- CrNbN2 (R-3m): SevenNet-l3i5 (machine-learned potential) softest optical mode frequency at q = 0 (negative if unstable) -33.15 1/cm
- ordered Hg0.5Zn0.5S (P3m1), ε_biax = -3.6% in the (0001) plane: LDA softest optical mode frequency at q = 0 (negative if unstable) 30.26 1/cm
- RuWMo2 (Fm-3m): PBE softest optical mode frequency at q = 0 (negative if unstable) -65.02 1/cm
- rutile MgF2 (P42/mnm), +0.8% biaxial strain in the (001) plane: PBE softest optical mode frequency at q = 0 (negative if unstable) 95.84 1/cm, direction-averaged optical dielectric constant 1.968 [measured: unstrained MgF2 (rutile, P42/mnm): electronic permittivity 1.9]
- AgBiSbI (R3m): LDA softest optical mode frequency at q = 0 (negative if unstable) 50.34 1/cm
- wurtzite cadmium(II) sulfide (P63mc), ε_biax = -1% in the (10-10) plane: Stillinger-Weber (force field) softest optical mode frequency at q = 0 (negative if unstable) 97.05 1/cm
- PtSe2, sheet: PET-OMAD-S (machine-learned potential) softest optical mode frequency at q = 0 (negative if unstable) 177.9 1/cm
- HfSnS2Se2 (P2/m), ε_biax = -1.5% in the (100) plane: PBE+D3(BJ) softest optical mode frequency at q = 0 (negative if unstable) 41.00 1/cm
- ZnPb3O4 (I4mm): MACE-MPA-0+D3(BJ) (machine-learned potential) softest optical mode frequency at q = 0 (negative if unstable) 62.32 1/cm
- H2CdSnO4 (Pm): MACE-MPA-0 (machine-learned potential) softest optical mode frequency at q = 0 (negative if unstable) 99.50 1/cm
- Ag2VNbO6 (Fm-3m): PBEsol softest optical mode frequency at q = 0 (negative if unstable) -325.3 1/cm
- ZrS2, sheet, +1.5% biaxial strain in its plane: LDA softest optical mode frequency at q = 0 (negative if unstable) 158.5 1/cm
- Ti12Pb2TlSn (P-6m2): MACE-MPA-0 (machine-learned potential) softest optical mode frequency at q = 0 (negative if unstable) 59.33 1/cm
- Ga6BSb7 (R3m): PET-MAD-S 1.6 (machine-learned potential) softest optical mode frequency at q = 0 (negative if unstable) 28.69 1/cm
- L12 CuNi3, under 4 GPa: PBEsol softest optical mode frequency at q = 0 (negative if unstable) 213.9 1/cm
- wurtzite GaP (P63mc), +2% biaxial strain in the (10-10) plane, other dimensions held: GFN1-xTB (tight binding) softest optical mode frequency at q = 0 (negative if unstable) 74.31 1/cm
- titanium monosilicide (Cmmm), ε_biax = +0.75% in the (001) plane: PBEsol softest optical mode frequency at q = 0 (negative if unstable) 147.5 1/cm
- GaBS2 (P-6m2): rev-vdW-DF2 softest optical mode frequency at q = 0 (negative if unstable) 25.85 1/cm
- ordered Si0.5Ge0.5 (Pmm2): GFN1-xTB (tight binding) softest optical mode frequency at q = 0 (negative if unstable) 61.24 1/cm
- Au4Ag5In3 (P3m1): PET-OMat-S (machine-learned potential) softest optical mode frequency at q = 0 (negative if unstable) 21.60 1/cm
- Al7P2As5 (R3m): GFN1-xTB (tight binding) softest optical mode frequency at q = 0 (negative if unstable) 33.41 1/cm
- Ti3MoSe8 (P-6m2): GFN1-xTB (tight binding) (remark: doubtful: it relaxed to a cell whose proportions differ from the given one's by over 8%) softest optical mode frequency at q = 0 (negative if unstable) -33.58 1/cm
- Zr2WC (P63/mmc): PET-OMat-S (machine-learned potential) softest optical mode frequency at q = 0 (negative if unstable) -32.25 1/cm
- HfZr2N3 (I4/mmm): PET-MAD-S 1.6 (machine-learned potential) softest optical mode frequency at q = 0 (negative if unstable) 116.9 1/cm